{"compound": "ScGe2NbO8", "space_group": "I-4m2", "method": "r2SCAN meta-GGA", "hole eff. mass (directional harmonic avg.) [m_0]": 2.951}